Compound  Space group  Method  Result
Bi$_2$O$_3$F  Pn-3m  r²SCAN+rVV10  plasma frequency along the a axis 1.88 eV; ω$_p$ (E ∥ b) 1.88 eV; Drude plasma frequency for E ∥ c 1.88 eV; free-carrier plasma frequency along the direction where it is highest 1.88 eV
Ta$_2$ScS$_6$  P-31m  r²SCAN+rVV10  plasma frequency along the a axis 2.93 eV; ω$_p$ (E ∥ b) 2.93 eV; Drude plasma frequency for E ∥ c 1.05 eV; free-carrier plasma frequency along the direction where it is highest 2.93 eV
GeCl$_3$  R-3c  r²SCAN+rVV10  plasma frequency along the a axis 2.22 eV; ω$_p$ (E ∥ b) 2.22 eV; Drude plasma frequency for E ∥ c 2.53 eV; free-carrier plasma frequency along the direction where it is highest 2.53 eV
Y$_2$AsSe  P4/mmm  r²SCAN+rVV10  plasma frequency along the a axis 4.78 eV; ω$_p$ (E ∥ b) 4.78 eV; Drude plasma frequency for E ∥ c 5.00 eV; free-carrier plasma frequency along the direction where it is highest 5.00 eV
AlGe$_2$  Pmma  r²SCAN  plasma frequency along the a axis 5.15 eV; ω$_p$ (E ∥ b) 4.65 eV; Drude plasma frequency for E ∥ c 0.28 eV
Sc3Zr2  Cmcm  r²SCAN+rVV10  plasma frequency along the a axis 1.89 eV; ω$_p$ (E ∥ b) 2.25 eV; Drude plasma frequency for E ∥ c 3.23 eV; free-carrier plasma frequency along the direction where it is highest 3.23 eV
SnAg$_2$  P-3m1  r²SCAN+rVV10  plasma frequency along the a axis 8.35 eV; ω$_p$ (E ∥ b) 8.35 eV; Drude plasma frequency for E ∥ c 7.25 eV; free-carrier plasma frequency along the direction where it is highest 8.35 eV
HgGeTe  P3m1  r²SCAN+rVV10  plasma frequency along the a axis 3.43 eV; ω$_p$ (E ∥ b) 3.43 eV; Drude plasma frequency for E ∥ c 4.02 eV; free-carrier plasma frequency along the direction where it is highest 4.02 eV